## trigonal Cu2Ti2Sc2C3(0001) [P-3m1, #164]
the study of adsorption in HSE06+D4 (starting from r2SCAN's structures) results
HSE06+D4 adsorption energy of hydrogen: -0.23 eV

## rhombohedral SnPbO3(0001) [R-3, #148]
the study of adsorption in HSE06+D4 (starting from r2SCAN's structures) results
remark: at this coverage
HSE06+D4 adsorption energy of hydrogen: 1.27 eV

## orthorhombic VTaO4(011) [P2_12_12, #18]
the study of adsorption in HSE06+D4 (starting from r2SCAN+rVV10's structures) results
HSE06+D4 adsorption energy of hydrogen: 0.18 eV

## trigonal Zn2Mo2Ti5C6(0001) [P-3m1, #164]
the study of adsorption in HSE06+D4 (starting from r2SCAN's structures) results
HSE06+D4 adsorption energy of hydrogen: -0.43 eV

## orthorhombic Ga10Ru12Ta3Ge(010) [Cmmm, #65]
the study of adsorption in HSE06+D4 (starting from r2SCAN's structures) results
HSE06+D4 adsorption energy of hydrogen: -0.25 eV
E_ads of CO (HSE06+D4): -0.36 eV
hydrogen adsorption energy minus CO adsorption energy from HSE06 with the D4 dispersion correction: 0.11 eV

## trigonal GaZn2Au2Cu(01-11) [P-3m1, #164]
the study of adsorption in HSE06+D4 (starting from r2SCAN's structures) results
HSE06+D4 adsorption energy of hydrogen: -0.05 eV
E_ads of CO (HSE06+D4): -0.99 eV
hydrogen adsorption energy minus CO adsorption energy from HSE06 with the D4 dispersion correction: 0.94 eV

## zinc-blende GaAs(110) [F-43m, #216]
the study of adsorption in HSE06+D4 (starting from r2SCAN's structures) results
HSE06+D4 adsorption energy of hydrogen: 0.70 eV

## tetragonal Pd2Y2O5(110) [P4_2/m, #84], slab: large
the study of adsorption in HSE06+D4 (starting from r2SCAN's structures) results
HSE06+D4 adsorption energy of hydrogen: -0.71 eV

## orthorhombic Zn9Au2Pd6Ir(331) [Cmmm, #65]
the study of adsorption in HSE06+D4 (starting from r2SCAN's structures) results
HSE06+D4 adsorption energy of hydrogen: -0.96 eV
HSE06+D4 adsorption energy of sulfur: -1.50 eV
E_ads(H) − E_ads(S) (HSE06+D4): 0.54 eV

## Tb15P14 [I4/m], (001) surface
the study of adsorption in HSE06+D4 (starting from r2SCAN's structures) results
HSE06+D4 adsorption energy of hydrogen: -1.16 eV

## monoclinic AlCo3Si5(11-2) [C2/c, #15]
the study of adsorption in HSE06+D4 (starting from r2SCAN's structures) results
HSE06+D4 adsorption energy of hydrogen: -0.49 eV

## Ba20OTe19 [P-1], (001) surface
the study of adsorption in HSE06+D4 (starting from r2SCAN+rVV10's structures) results
remark: at this coverage
HSE06+D4 adsorption energy of hydrogen: -0.01 eV

## monoclinic VCs2Se3(11-1) [C2/m, #12], slab: large
the study of adsorption in HSE06+D4 (starting from r2SCAN+rVV10's structures) results
HSE06+D4 adsorption energy of hydrogen: 0.01 eV

## tetragonal NiScBC(111) [P4/nmm, #129]
the study of adsorption in HSE06+D4 (starting from r2SCAN's structures) results
HSE06+D4 adsorption energy of hydrogen: -0.92 eV
E_ads of CO (HSE06+D4): -1.90 eV
hydrogen adsorption energy minus CO adsorption energy from HSE06 with the D4 dispersion correction: 0.98 eV

## K2VSbSe2S3 [Pnma], (011) surface, slab: large
the study of adsorption in HSE06+D4 (starting from r2SCAN+rVV10's structures) results
HSE06+D4 adsorption energy of hydrogen: -0.29 eV

## orthorhombic CrBa2S4(001) [Pnma, #62], slab: large
the study of adsorption in HSE06+D4 (starting from r2SCAN's structures) results
HSE06+D4 adsorption energy of hydrogen: -0.14 eV

## tetragonal SnAl2ZnAs4(102) [I-42m, #121]
the study of adsorption in HSE06+D4 (starting from r2SCAN's structures) results
HSE06+D4 adsorption energy of hydrogen: -0.17 eV

## tetragonal CuNi5Ge2(101) [I4/mmm, #139], slab: large
the study of adsorption in HSE06+D4 (starting from r2SCAN's structures) results
remark: on one of two sides that nearly tie
HSE06+D4 adsorption energy of hydrogen: -1.02 eV
E_ads of CH3 (HSE06+D4): -0.05 eV
hydrogen adsorption energy minus CH3 adsorption energy from HSE06 with the D4 dispersion correction: -0.97 eV

## TiMo2In2C2 [P63/mmc], (0001) surface
the study of adsorption in HSE06+D4 (starting from r2SCAN's structures) results
HSE06+D4 adsorption energy of hydrogen: -0.07 eV

## monoclinic InPdMo4N2(001) [P2/m, #10]
the study of adsorption in HSE06+D4 (starting from r2SCAN's structures) results
HSE06+D4 adsorption energy of hydrogen: -0.14 eV

## orthorhombic V2Pt2K2OS7(100) [Pmn2_1, #31], slab: large
the study of adsorption in HSE06+D4 (starting from r2SCAN+rVV10's structures) results
HSE06+D4 adsorption energy of hydrogen: 0.14 eV

## cubic TaZr3C4(100) [Pm-3m, #221]
the study of adsorption in HSE06+D4 (starting from r2SCAN's structures) results
HSE06+D4 adsorption energy of hydrogen: -0.52 eV

## tetragonal SiC(110) [I4cm, #108], slab: large
the study of adsorption in HSE06+D4 (starting from r2SCAN's structures) results
HSE06+D4 adsorption energy of hydrogen: -1.93 eV

## rhombohedral Ge10Si7(0001) [R-3m, #166], slab: large
the study of adsorption in HSE06+D4 (starting from r2SCAN's structures) results
HSE06+D4 adsorption energy of hydrogen: -0.22 eV

## rhombohedral Ca2Na2SiTe(11-20) [R-3m, #166], slab: large
the study of adsorption in HSE06+D4 (starting from r2SCAN+rVV10's structures) results
HSE06+D4 adsorption energy of hydrogen: -0.37 eV

## chalcopyrite FeCuS2(100), slab: large
the study of adsorption in HSE06+D4 (starting from r2SCAN's structures) results
HSE06+D4 adsorption energy of hydrogen: -0.97 eV

## tetragonal AlAgSiTe4(100) [I-4, #82], slab: large
the study of adsorption in HSE06+D4 (starting from r2SCAN+rVV10's structures) results
remark: at this coverage
HSE06+D4 adsorption energy of hydrogen: 0.06 eV

## MnIn2I4 [I-42m], (001) surface
the study of adsorption in HSE06+D4 (starting from r2SCAN's structures) results
HSE06+D4 adsorption energy of hydrogen: 1.33 eV

## rock-salt ZrC(100)
the study of adsorption in HSE06+D4 (starting from r2SCAN's structures) results
HSE06+D4 adsorption energy of hydrogen: -0.80 eV
HSE06+D4 adsorption energy of nitrogen: -0.31 eV
E_ads(H) − E_ads(N) (HSE06+D4): -0.50 eV

## orthorhombic SnPbPd(100) [Cmce, #64]
the study of adsorption in HSE06+D4 (starting from r2SCAN's structures) results
HSE06+D4 adsorption energy of hydrogen: 0.31 eV
E_ads of CO (HSE06+D4): -0.91 eV
hydrogen adsorption energy minus CO adsorption energy from HSE06 with the D4 dispersion correction: 1.22 eV

## monoclinic VPdKO4(001) [C2/m, #12], slab: large
the study of adsorption in HSE06+D4 (starting from r2SCAN+rVV10's structures) results
HSE06+D4 adsorption energy of hydrogen: 0.08 eV

## trigonal Mo2V5Pd2N6(0001) [P3m1, #156]
the study of adsorption in HSE06+D4 (starting from r2SCAN+rVV10's structures) results
HSE06+D4 adsorption energy of hydrogen: -0.64 eV